Computed values

- KFe(SO4)2 (C2/m): r²SCAN+U vibrational free energy F$_{vib}$ at T = 50 K 89 meV per atom, vibrational free energy F$_{vib}$ at T = 100 K 87 meV per atom, vibrational free energy F$_{vib}$ at T = 200 K 77 meV per atom, vibrational free energy F$_{vib}$ at T = 298 K 60 meV per atom, vibrational free energy F$_{vib}$ at T = 600 K -22 meV per atom, vibrational free energy F$_{vib}$ at T = 1000 K -183 meV per atom
- Al$_2$Mg$_2$S$_5$ (P-3m1), holes in the valence band: HSE06 + spin-orbit coupling peak relaxation-time-normalized power factor at room temperature 8.9 ×10¹⁰ W/(m K² s), peak relaxation-time-normalized power factor at 600 K 19 ×10¹⁰ W/(m K² s), peak relaxation-time-normalized power factor at 900 K 30 ×10¹⁰ W/(m K² s)
- B$_4$Mg (Pnma): r²SCAN root mean square displacement (RMSD) of boron atoms along a single axis at 0 K 5.2 pm, root mean square displacement (RMSD) of boron atoms along a single axis at room temperature 6.2 pm, root mean square displacement (RMSD) of magnesium atoms along a single axis at 0 K 5.9 pm, root mean square displacement (RMSD) of magnesium atoms along a single axis at room temperature 9.5 pm
- Ba2NbO(PO4)2F (P21): r²SCAN (remark: signs depend on the cell's orientation) e$_{14}$ 0.03 C m⁻², e$_{16}$ 0.01 C m⁻², e$_{21}$ 0.03 C m⁻², e$_{22}$ -0.06 C m⁻², e$_{23}$ 0.02 C m⁻², e$_{25}$ -0.02 C m⁻²
- Mo$_2$O$_3$ (R-3c), 600 K: r²SCAN+U phonon thermal conductivity in the a direction inside one 100 nm grain 7.0 W/m·K, lattice contribution to the thermal conductivity along b within one grain of size 100 nm 7.0 W/m·K, lattice contribution to the thermal conductivity along c within one grain of size 100 nm 11 W/m·K
- O$_9$RhSr$_3$Ti$_2$ (P-3m1): r²SCAN formation energy per atom -2.93 eV atom⁻¹
- C$_6$Cs$_2$KN$_6$Rh (P2$_1$/c), holes in the valence band: HSE06 + spin-orbit coupling (remark: The holes are so heavy that they may hop rather than move in bands, which the calculation assumes) S at carrier concentration 1e+18 cm⁻³ and T = 300 K 757 uV/K, S at carrier concentration 1e+19 cm⁻³ and T = 300 K 558 uV/K, S at carrier concentration 1e+20 cm⁻³ and T = 300 K 359 uV/K, S at carrier concentration 1e+21 cm⁻³ and T = 300 K 150 uV/K
- CdO$_6$Sb$_2$ (P-31m), 300 K: r²SCAN phonon thermal conductivity in the a direction inside one 100 nm grain 7.5 W/m·K, lattice contribution to the thermal conductivity along b within one grain of size 100 nm 7.5 W/m·K, lattice contribution to the thermal conductivity along c within one grain of size 100 nm 3.9 W/m·K
- Al$_3$Ca$_3$N$_5$ (P-1), 600 K: r²SCAN median heat-carrier MFP 17 nm, v$_{median}$ of heat-carrying phonons 4.4 km s⁻¹, median τ of heat-carrying phonons 3.3 ps
- CdInSbTe (R3m), 300 K: r²SCAN+rVV10 phonon thermal conductivity in the a direction inside one 100 nm grain 2.9 W/m·K, lattice contribution to the thermal conductivity along b within one grain of size 100 nm 2.9 W/m·K, lattice contribution to the thermal conductivity along c within one grain of size 100 nm 2.4 W/m·K
- Fr2VCl6 (I4/mmm), at 300 K: r²SCAN+U+rVV10 lattice thermal conductivity (k$_L$) 0.96 W/m·K, κ$_{lat}$ without phonon-isotope scattering 0.97 W/m·K, κ$_L$ at 100 nm grain size 0.75 W/m·K, phonon thermal diffusivity 0.74 mm²/s, volumetric heat capacity at constant volume 1.30 MJ/(m³ K), heat-capacity-weighted anharmonic phonon linewidth as a percentage of frequency 6.5
- GaN$_4$PZn$_2$ (I-4), CB electrons: HSE06 + spin-orbit coupling S at carrier concentration 1e+18 cm⁻³ and T = 900 K -488 uV/K, S at carrier concentration 1e+19 cm⁻³ and T = 900 K -293 uV/K, S at carrier concentration 1e+20 cm⁻³ and T = 900 K -122 uV/K
- Sb$_4$V$_5$ (I4/m): r²SCAN mean coefficient of linear thermal expansion at 100 K 7.3 10⁻⁶/K, mean coefficient of linear thermal expansion at 200 K 10.5 10⁻⁶/K, mean coefficient of linear thermal expansion at room temperature 11.3 10⁻⁶/K, mean coefficient of linear thermal expansion at 400 K 11.6 10⁻⁶/K, mean coefficient of linear thermal expansion at 500 K 11.7 10⁻⁶/K, mean coefficient of linear thermal expansion at 700 K 11.7 10⁻⁶/K
- CoGeO$_6$Te (P-31c): r²SCAN+U average on-site force constant of Co 122 N/m, average on-site force constant of Ge 444 N/m, average on-site force constant of Te 773 N/m, average on-site force constant of O 264 N/m
- double perovskite La$_2$LiO$_6$Ru: r²SCAN rms vibrational amplitude of Li in the a direction at 298 K 0.119 angstrom, u$_{rms}$(Li) along b at 298 K 0.121 angstrom, rms thermal displacement of Li atoms parallel to c at 298 K 0.111 angstrom, rms vibrational amplitude of La in the a direction at 298 K 0.080 angstrom, u$_{rms}$(La) along b at 298 K 0.083 angstrom, rms thermal displacement of La atoms parallel to c at 298 K 0.075 angstrom
- Y2CH2 (P-3m1): r²SCAN + spin-orbit coupling (remark: The undoped crystal's own electrons and holes change the coefficient by 10 μV/K or more up to 10²⁰ per cm³ at 300 K, up to 10²⁰ at 600 K and up to 10²⁰ at 900 K, and the second set's often at heavier doping and lower temperature too. Those values, of which some even have their sign reversed, hang on the overlap, and on giving electrons and holes the same relaxation time. r2SCAN can close a real gap. HSE06 gives these bands no gap) S (undoped, 300 K) -27 uV/K, S (undoped, 600 K) -40 uV/K, S (undoped, 900 K) -45 uV/K
- BiGeO$_6$Sb (P-31c), 600 K: r²SCAN 50% thermal conductivity accumulation frequency 69 1/cm, 90% thermal conductivity accumulation frequency 371 1/cm
- MgO$_6$Ta$_2$ (Pbcn), CB electrons: r²SCAN + spin-orbit coupling S at carrier concentration 1e+18 cm⁻³ and T = 900 K -823 uV/K, S at carrier concentration 1e+19 cm⁻³ and T = 900 K -624 uV/K, S at carrier concentration 1e+20 cm⁻³ and T = 900 K -426 uV/K, S at carrier concentration 1e+21 cm⁻³ and T = 900 K -228 uV/K
- AgMnO$_4$ (P2$_1$/c): r²SCAN + spin-orbit coupling (remark: The undoped crystal's own electrons and holes change the coefficient by 10 μV/K or more up to 10¹⁸ per cm³ at 600 K and up to 10²⁰ at 900 K, and the second set's often at heavier doping and lower temperature too. Those values hang on the gap, and on giving electrons and holes the same relaxation time. r2SCAN usually makes a gap too narrow. HSE06 gives these bands a gap of 1.41 eV) n$_i$ at 600 K 6.1e+17 cm^-3, n$_i$ at 900 K 1.3e+19 cm^-3
- AsPRu (Pmn2$_1$), CB electrons: HSE06 + spin-orbit coupling peak relaxation-time-normalized power factor at room temperature 8.1 ×10¹⁰ W/(m K² s), peak relaxation-time-normalized power factor at 600 K 22 ×10¹⁰ W/(m K² s), peak relaxation-time-normalized power factor at 900 K 47 ×10¹⁰ W/(m K² s)
- BaO$_2$Pd (Cmcm): r²SCAN one-dimensional rms displacement of Ba atoms at 0 K 0.037 angstrom, one-dimensional rms displacement of Pd atoms at 0 K 0.035 angstrom, one-dimensional rms displacement of O atoms at 0 K 0.060 angstrom
- BiFMgO$_2$ (P4mm): r²SCAN+rVV10 phonon cutoff frequency 633 1/cm, highest zone-centre LO frequency 632 1/cm, mean phonon frequency 315 1/cm, first-moment Debye temperature 604 K, widest phononic band gap 22 1/cm, vibrational zero-point energy 58.5 meV per atom
- Ag$_2$Ga$_2$SeTe$_3$ (C2): r²SCAN+rVV10 (remark: without LO-TO splitting) ω$_{max}$(Γ) 225 1/cm
- CaGeSe$_2$ (Pm): r²SCAN RI for light linearly polarised in the direction θ = 6° (from z), φ = 180° (from x) 2.972, RI for light linearly polarised in the direction θ = 84° (from z), φ = 0° (from x) 3.211, refractive index for light polarized along the b axis 3.629